Calculated properties

Q: What does HSEsol give for a Mg-for-Al substitution paired with a Zr-for-Al substitution (Mg$_\text{Al}$–Zr$_\text{Al}$) in AlN (most stable configuration of each charge state) (remark: not checked against measurements)?
A: The relaxation volume in charge state 0 is 12.1 Å^3, the dE_f/dε for biaxial strain in the (001) plane, tension positive, q = 0 is -349 meV/%, the dE_f/dε for uniaxial stress ∥ [100] (ε > 0 in tension, q = 0, min. over orientations) is -132 meV/% and the dE_f/dε for uniaxial stress ∥ [100] (ε > 0 in tension, q = 0, max. over orientations) is -118 meV/%.

Task: estimate the DFT-r2SCAN result for a Mg-for-Hf substitution paired with a Ti-for-Hf substitution (Mg$_\text{Hf}$–Ti$_\text{Hf}$) in ZrHfO$_{4}$ (space group Pc, no. 7) (ordered phase of the alloy, minimum-energy defect configuration at each q) (remark: the pair may not be bound; not checked against measurements).
Answer: relaxation volume (charge state -3, electron reservoir at the VBM) 2.9 Å^3 and ΔV$_{rel}$ (q = -3, E$_{F}$ = E$_{C}$) -3.3 Å^3

Q: What does DFT-HSE06 give for a La-for-Hf substitution paired with a Si-for-Hf substitution (La$_\text{Hf}$–Si$_\text{Hf}$) in polar orthorhombic HfO$_{2}$ (space group Pca2$_{1}$, no. 29) (most stable configuration of each charge state) (remark: not checked against measurements)?
A: The relaxation volume (charge state -1, electron reservoir at the VBM) is 16.0 Å^3, the ΔV$_{rel}$ (q = -1, E$_{F}$ = E$_{C}$) is 14.6 Å^3, the linear strain dependence of the formation energy under in-plane biaxial tension on (001), defect charge -1, Fermi level pinned at the valence band edge is -340 meV/% and the strain derivative of the defect formation energy under uniaxial tension along [100], charge state -1, Fermi level at the VBM is -129 meV/%.

Task: estimate the DFT-HSE06 result for a N-for-O substitution paired with a S-for-O substitution (N$_\text{O}$–S$_\text{O}$) in beta-Ga$_{2}$O$_{3}$ (most stable configuration of each charge state) (remark: not checked against measurements).
Answer: relaxation volume (charge state -1, electron reservoir at the VBM) 14.1 Å^3, ΔV$_{rel}$ (q = -1, E$_{F}$ = E$_{C}$) 6.7 Å^3, linear strain dependence of the formation energy under in-plane biaxial tension on (001), defect charge -1, Fermi level pinned at the valence band edge -161 meV/% and strain derivative of the defect formation energy under uniaxial tension along [100], charge state -1, Fermi level at the VBM -26 meV/%

Q: What does DFT-r2SCAN give for Ar trapped at a vacancy of Si in TiSi2 (space group Fddd) (Ar next to 5 Ti and 9 Si) (remark: rough, from a coarse k-mesh)?
A: The defect relaxation volume is 9.4 Å^3.

Task: estimate the DFT-HSE06 result for N on a lattice site paired with Sb on a lattice site (N$_\text{Si}$–Sb$_\text{Si}$) in Si (most stable configuration of each charge state).
Answer: relaxation volume in charge state 0 -11.7 Å^3, dE_f/dε for biaxial strain in the (001) plane, tension positive, q = 0 90 meV/%, dE_f/dε for uniaxial stress ∥ [110] (ε > 0 in tension, q = 0, min. over orientations) -34 meV/% and dE_f/dε for uniaxial stress ∥ [110] (ε > 0 in tension, q = 0, max. over orientations) 119 meV/%

Q: What does DFT-HSE06 give for C on Al's site next to Ge on Al's site in alpha-Al2O3 (space group R-3c) (in its lowest form at each charge) (remark: not checked against measurements)?
A: The relaxation volume in charge state 0 is 1.4 Å^3, the dE_f/dε for biaxial strain in the (001) plane, tension positive, q = 0 is 30 meV/% and the strain derivative of the defect formation energy under uniaxial tension along [100], charge state 0 is 10 meV/%.

Q: What does DFT-HSE06 give for a N interstitial defect (N$_\text{i}$) in wurtzite BeO (in the most stable geometry along its diffusion pathway) (remark: not checked against measurements)?
A: The relaxation volume (charge state -1, electron reservoir at the VBM) is 14.8 Å^3 and the ΔV$_{rel}$ (q = -1, E$_{F}$ = E$_{C}$) is 6.8 Å^3.

Task: estimate the DFT-r2SCAN result for interstitial Pt in hexagonal La2O3 (space group P-3m1) (in the lowest form on its migration path) (remark: a rival form or path lies close; not checked against measurements).
Answer: relaxation volume (charge state +2, electron reservoir at the VBM) 28.2 Å^3 and ΔV$_{rel}$ (q = +2, E$_{F}$ = E$_{C}$) 28.8 Å^3

Task: estimate the DFT-HSE06 result for a vanadium-for-Hf substitution in zircon-type HfSiO$_{4}$ (most stable configuration of each charge state) (remark: not checked against measurements).
Answer: relaxation volume in charge state 0 -7.7 Å^3

Task: estimate the DFT-r2SCAN result for Sc on Ge's site in rutile GeO2 (space group P42/mnm) (in its lowest form at each charge) (remark: not checked against measurements).
Answer: relaxation volume (charge state -1, electron reservoir at the VBM) 9.0 Å^3, ΔV$_{rel}$ (q = -1, E$_{F}$ = E$_{C}$) 0.8 Å^3, linear strain dependence of the formation energy under in-plane biaxial tension on (001), defect charge -1, Fermi level pinned at the valence band edge -146 meV/% and strain derivative of the defect formation energy under uniaxial tension along [100], charge state -1, Fermi level at the VBM -39 meV/%

Q: What does DFT-r2SCAN give for a C-for-O substitution paired with a C-for-O substitution (C$_\text{O}$–C$_\text{O}$) in alpha-quartz SiO$_{2}$ (most stable configuration of each charge state) (remark: depends on the cell's size; not checked against measurements)?
A: The relaxation volume in charge state 0 is -10.1 Å^3, the dE_f/dε for biaxial strain in the (001) plane, tension positive, q = 0 is 67 meV/%, the dE_f/dε for uniaxial stress ∥ [100] (ε > 0 in tension, q = 0, min. over orientations) is -36 meV/% and the dE_f/dε for uniaxial stress ∥ [100] (ε > 0 in tension, q = 0, max. over orientations) is 82 meV/%.

Q: What does DFT-HSE06 give for Mn on Ga's site next to a vacancy of Ga in wurtzite GaN (space group P63mc) (in its lowest form at each charge) (remark: the spin is unsure; not checked against measurements)?
A: The relaxation volume in charge state 0 is 3.1 Å^3, the dE_f/dε for biaxial strain in the (001) plane, tension positive, q = 0 is -109 meV/%, the dE_f/dε for uniaxial stress ∥ [100] (ε > 0 in tension, q = 0, min. over orientations) is -47 meV/% and the dE_f/dε for uniaxial stress ∥ [100] (ε > 0 in tension, q = 0, max. over orientations) is -32 meV/%.

Task: estimate the DFT-r2SCAN result for a Ta interstitial defect (Ta$_\text{i}$) in c-BN (in the most stable geometry along its diffusion pathway) (remark: not checked against measurements).
Answer: relaxation volume (charge state +2, electron reservoir at the VBM) 26.0 Å^3 and ΔV$_{rel}$ (q = +2, E$_{F}$ = E$_{C}$) 27.1 Å^3

Task: estimate the DD-r²SCAN result for a missing Te atom paired with a missing Te atom (v$_\text{Te}$–v$_\text{Te}$) in ZnTe (most stable configuration of each charge state) (remark: the pair may not be bound; not checked against measurements).
Answer: relaxation volume (charge state +4, electron reservoir at the VBM) 69.3 Å^3, ΔV$_{rel}$ (q = +4, E$_{F}$ = E$_{C}$) 136.9 Å^3, minimum dE_f/dε over defect orientations for biaxial tensile strain in the (001) plane, q = +4, E$_{F}$ at the VBM -203 meV/%, upper bound over defect orientations of the formation energy change per unit tensile biaxial strain in the (001) plane, charge +4, Fermi level at VBM -196 meV/%, strain derivative of the defect formation energy for uniaxial stress along [110] (tensile strain positive), charge state +4, E$_{F}$ at the VBM, minimum over defect orientations -104 meV/% and max ∂E$_{form}$/∂ε for [110] uniaxial stress, tension positive, maximum taken over orientations, charge state q = +4, ε$_{F}$ = VBM -90 meV/%

Task: estimate the DFT-r2SCAN result for a Pt-for-Ga substitution (Pt$_\text{Ga}$) in GaAs (most stable configuration of each charge state) (remark: the spin is unsure).
Answer: relaxation volume (charge state +1, electron reservoir at the VBM) -0.3 Å^3, ΔV$_{rel}$ (q = +1, E$_{F}$ = E$_{C}$) 17.5 Å^3, minimum dE_f/dε over defect orientations for biaxial tensile strain in the (001) plane, q = +1, E$_{F}$ at the VBM -57 meV/%, upper bound over defect orientations of the formation energy change per unit tensile biaxial strain in the (001) plane, charge +1, Fermi level at VBM 117 meV/%, strain derivative of the defect formation energy for uniaxial stress along [110] (tensile strain positive), charge state +1, E$_{F}$ at the VBM, minimum over defect orientations -28 meV/% and max ∂E$_{form}$/∂ε for [110] uniaxial stress, tension positive, maximum taken over orientations, charge state q = +1, ε$_{F}$ = VBM 58 meV/%